According to r2SCAN meta-GGA, NbRu3H in Pm-3m has a bulk resistivity at room temperature of 11.4 μΩ-cm.
At the DFT (PBEsol) level, La2YBi3Te2 in I4/mmm shows a bulk resistivity at room temperature of 20.1 μΩ-cm.